Computed values

| Formula | Space group | Case | Theory | Density of states within about 0.4 eV of the Fermi level [states/eV per atom] |
|---|---|---|---|---|
| Re₂W₂S₄TeSe₃ | Pm, No. 6 | pressurized to 2 GPa | LDA | 0.387 |
| PtIr₅W₆ | Pmm2, No. 25 | pressurized to 5 GPa | r2SCAN | 0.534 |
| Ni₆HfGe₃Si₃ | P-6m2, No. 187 | - | PW91 | 0.547 |
| HgMgTe₁₀ | C2/m, No. 12 | - | PBE+D3(BJ) | 0.333 |